First-principles data

We ran DFT-r2SCAN on melt-quenched amorphous Si38Te57Se5 (remark: a learned potential made the glass) and found that its static dielectric constant is 11.0.

When melt-quenched amorphous 65SnO2-35ZnO (mol%) is calculated with DFT-r2SCAN (remark: a learned potential made the glass), the static dielectric constant is 14.4.